DFT results

V6Te3Se (Amm2) by PET-OMat-S (machine-learned potential) (remark: doubtful: it includes the strain energy of another functional's geometry) => ΔE_f -0.3 eV/atom
tetragonal KCuFCl2 (#140), (100)-oriented surface, 10.5 Å thick film by DFT-LDA => calculated band gap 0.0 eV
Sc5MnCu4 (P4/mmm), (110) surface, 9.0 Å film by GGA-PBEsol => surface energy σ 1.4 J/m^2
Rb2HOBr (P21/m), (010) surface, 6.6 Å film by GGA-PBEsol => E_vac − E_CBM 1.4 eV
monoclinic Pb3Cd2S5 (#12) by r²SCAN => lattice parameter a 12.69 Å, lattice constant b 5.859 Å, c-axis length 9.037 Å, mass per unit volume 6.915 g/cm^3, mean nearest-neighbour distance 2.742 Å, conventional unit cell angle β 134.0 °
orthorhombic ordered Sr0.5Ca0.5Ga (#38), (010)-oriented surface, 8.2 Å thick film by PET-MAD-S 1.6 (machine-learned potential) => surface energy σ 0.8 J/m^2
hexagonal Sc4InBiN2 (#187), V_Sc (q = 0) defect (site 1 of 2), pure-element reservoirs, 32-atom supercell by PET-MAD-S 1.6 (machine-learned potential) => ΔE_f 2.4 eV
trigonal NaBaGaF6 (#149), V_F (q = 0) defect, pure-element reservoirs, 27-atom supercell by SevenNet-0 (machine-learned potential) => ΔE_f 4.7 eV